Calculated properties

monoclinic InHBr(001) surface (C2/m), 13.4 Å thick by r2SCAN -> ionization potential (IP) 5.53 eV
cubic NbRhCoGa(110) surface (F-43m), 4.3 Å thick by HSE06 -> computed E_gap 0.00 eV